First-principles data

Compound, System, Theory, Remark, Core-level Zr 3d5/2 binding-energy shift (relative to the substrate's own line) [eV]
"hydroxylated monoclinic ZrO2(001), with 7.5 bridging OH per nm²", "surface Zr atom (bonded to 6 O, and to N of the adsorbate; 1.0 Å below the adsorbate-free surface's top heavy atom) beside the adsorbed product of the step O-H* + ZrCp(NMe2)3 → O-Zr(C5H5)(NMe2)2* + HNMe2, coverage 0.93 per nm²", PBEsol ΔSCF on r2SCAN+rVV10 geometries, "its lab check passed, but had no case like this; the product may have lower forms; less sure for a transition metal in a compound", -0.09